Fm-3m CaO(100) on Pa-3 FeS2(100) was studied in r²SCAN+rVV10, where its work of separation equals 0.454 J/m², its shortest distance across equals 3.06 Å and its interface dipole equals -0.626 eV.
an Al (110)/HfSiO<sub>4</sub> (101) Schottky contact, lattice match 2 was studied in r²SCAN+rVV10 with HSE06 band edges (remark: this method failed a lab check: a barrier's change between two metals on one substrate), where its electron barrier equals 2.47 eV and its hole barrier equals 4.82 eV.
Within HSE06 + SOC, the junction between Zn<sub>0.9375</sub>Mg<sub>0.0625</sub>Se and AlP on GaAs<sub>0.4125</sub>P<sub>0.5875</sub>(110) (remark: this method failed a lab check: barrier for electrons) is found to have an electron barrier from the first layer into the second of -0.229 eV.
Within r²SCAN+rVV10 with HSE06 band edges, cubic ZrO<sub>2</sub> (111) deposited on AlN (0001)A is found to have a valence offset (film less substrate) of -0.895 eV and a conduction offset (film less substrate) of -1.54 eV.